compound, case, functional, remark, result
P63/mmc Ti3Al(0001)/P63/m Si3N4(10-10) interface, -, r2SCAN+rVV10, -, closest atomic contact across the interface 2.01 Å; interface dipole -0.35 eV
P6/mmm NbAu2(10-10)/P3121 Te(10-10) interface, -, r2SCAN+rVV10, this method failed a lab check: work of separation, work of separation W_sep 2.71 J/m²
"crystalline Mo3Ta/a-ZrO2 interface, interfacial oxygen 4.5 nm⁻²", -, r2SCAN with HSE06 band edges, a learned potential made the glass; doubtful, hole barrier height 3.924 eV
Cmcm V2B3(010)/P4/ncc Sr3SiO5(101) interface, -, r2SCAN+rVV10, -, closest atomic contact across the interface 1.78 Å; interface dipole 2.16 eV
Pnma GdScO3(110) on Cmc21 Si2N2O(100), -, r2SCAN+rVV10, -, closest atomic contact across the interface 1.62 Å
Fd-3m TiW(100) [bcc (100)]/Fm-3m NaH(100) interface, -, r2SCAN+rVV10, this method failed a lab check: work of separation, work of separation W_sep 1.10 J/m²
I4/mmm TiH2(101) on P63mc MgTe(11-20), -, r2SCAN+rVV10 with HSE06 band edges, this method failed a lab check: a barrier's change between two metals on one substrate, electron barrier height 1.17 eV; hole barrier height 1.94 eV
amorphous Be0.8Ti0.2O1.2 on 4H-SiC, -, r²SCAN, a learned potential made the glass, density of the insulating layer 2.652 g/cm³; ε_∞ of the gate dielectric 3.164
ZrSi2(010)/Si(001) interface with In substituted for Si, 1.69×10¹⁴ atoms/cm², HSE06, an idealized interface; the same calculation in r2SCAN failed its lab check, electron SBH 0.43 eV; barrier height for hole injection from the contact 0.72 eV
Tl(0001) coating on Mg-terminated aluminium diboride-structured MgB2(0001), -, r2SCAN+rVV10, -, work of separation W_sep 1.23 J/m²; work of adhesion (capped at twice the metal surface energy) 0.94 J/m²; contact angle 0 deg; separation between the metal and substrate slabs 2.68 Å
amorphous Tb0.7Ba0.3O0.98N0.25 on 4H-SiC, -, r²SCAN, a learned potential made the glass, density of the insulating layer 6.747 g/cm³; ε_∞ of the gate dielectric 4.563
Pt3Sn(111) coating on rock salt-structured NaF(001), -, r2SCAN+rVV10, this method failed a lab check: a work of adhesion's change between two substrates, work of separation W_sep 0.48 J/m²; work of adhesion (capped at twice the metal surface energy) 0.48 J/m²; contact angle 136 deg
ZnO(000-1) with an YRh2 overlayer, -, r²SCAN, -, interfacial energy -2.40 J/m²
amorphous Si1O0.44N1.04 on 3C-SiC, -, r2SCAN with hybrid band edges, a learned potential made the glass; this method failed its lab check, "conduction band offset (CBO, barrier for electrons) 3.211 eV; valence band offset (VBO, barrier for holes) 0.356 eV"
InP(001) with a CoGa3 overlayer, -, r2SCAN with HSE06 band edges, this method failed its lab check, electron barrier height 0.19 eV; hole barrier height 1.15 eV
R-3m GeSb2Te4(0001) grown on Fd-3m Si(111), -, r2SCAN+rVV10 with HSE06 band edges, -, VBO (GeSb2Te4 − Si) 0.55 eV
"β-Al0.75In0.25GaO3/β-Al0.75Ga1.25O3 heterostructure, strained to β-Al0.75In0.25GaO3 (−201)", -, a dielectric-dependent hybrid + SOC, -, CBO (β-Al0.75Ga1.25O3 − β-Al0.75In0.25GaO3) 0.036 eV; calculated band gap E_g of β-Al0.75In0.25GaO3 5.516 eV; calculated band gap E_g of β-Al0.75Ga1.25O3 5.709 eV
Pm-3m Mg3NF3(100)/R-3m TlSbTe2(10-14) interface, -, r2SCAN+rVV10, -, work of separation W_sep 0.48 J/m²; closest atomic contact across the interface 2.19 Å; interface dipole -1.02 eV
Al3Mg/a-Al2O3 interface, -, r²SCAN, a learned potential made the glass, electrode work function (WF) after interface cleavage 3.729 eV; unrelaxed W_sep 1.648 J/m²
Zn(0001) coating on Li-terminated γ-LiAlO2-structured LiAlO2(101), -, r2SCAN+rVV10, this method failed a lab check: a work of adhesion's change between two substrates, work of separation W_sep 0.54 J/m²; work of adhesion (capped at twice the metal surface energy) 0.54 J/m²; contact angle 94 deg
P63/mmc TiSe(10-10)/Fm-3m YN(100) interface, -, r2SCAN+rVV10, -, closest atomic contact across the interface 2.88 Å; interface dipole 0.60 eV
c-BN(110) with a RhGa overlayer, -, r2SCAN with HSE06 band edges, this method failed its lab check, electron barrier height 2.87 eV; hole barrier height 2.91 eV
CrPt/a-ZrO2 interface, -, r²SCAN, a learned potential made the glass; this method failed a lab check: effective work function on HfO₂, effective work function 4.411 eV
Co substituting for Ti at the Ti5Si3(0001)/Si(111) interface, 1.95×10¹⁴ atoms/cm², r²SCAN, another sort of site lies lower; a nearly equal site gives another shift; an idealized interface; this method failed its lab check, "electron Schottky barrier height shift, doped minus undoped -0.09 eV"
P4/mmm CoPt(001) on top of I-42m Cu2CdSiTe4(001), -, r2SCAN+rVV10 with HSE06 band edges, this method failed a lab check: a barrier's change between two metals on one substrate, electron barrier height 0.81 eV; hole barrier height 0.33 eV
4H-SiC(0001) with a Mg2La overlayer, -, r²SCAN, -, interfacial energy 1.13 J/m²
Immm V3B4(001)/I4/m Ga2Te5(121) interface, -, r2SCAN+rVV10, this method failed a lab check: work of separation, work of separation W_sep 2.72 J/m²
Ni(111) on NaTaO3(001) (orthorhombic perovskite structure), -, r2SCAN+rVV10, this method failed a lab check: a work of adhesion's change between two substrates, work of separation W_sep 1.19 J/m²; work of adhesion (capped at twice the metal surface energy) 1.19 J/m²; contact angle 121 deg
ZnSe(001) with a Mo3Si overlayer, -, r2SCAN with HSE06 band edges, this method failed a lab check: a barrier's change between two contacts on one III–V crystal; this method failed a lab check: a barrier's change between two nitrides or other such compounds on Si or Ge, electron barrier height 1.37 eV; hole barrier height 0.92 eV
P63/mcm Zr5Si3(10-10) on top of Pnma PrScO3(100), -, r2SCAN+rVV10 with HSE06 band edges, this method failed a lab check: a barrier's change between two metals on one substrate; 4f levels left out, electron barrier height 1.94 eV; hole barrier height 4.12 eV
I-42d ZnGeP2(110) grown on I-42d CuAlSe2(110), -, r2SCAN+rVV10, not checked against measurements, VBO (ZnGeP2 − CuAlSe2) -0.06 eV; CBO (ZnGeP2 − CuAlSe2) -0.18 eV
P-6m2 NbN(10-10) on P-6m2 InSe(0001), -, r2SCAN+rVV10, -, closest atomic contact across the interface 3.24 Å; interface dipole 0.05 eV